DFT results

[DFT (r2SCAN)] Co2Al5 (P63/mmc): shear modulus = 95 GPa, Young's modulus = 231 GPa
[DFT (PBEsol)] anti-CdI2-type dititanium oxide: shear modulus = 110 GPa, Young's modulus = 278 GPa
[DFT (r2SCAN)] Ca14Ac7P6NI28 (P3): shear modulus = 7 GPa, Young's modulus = 18 GPa
[DFT (r2SCAN)] BaNiO2 (Pnma): shear modulus = 27 GPa, Young's modulus = 74 GPa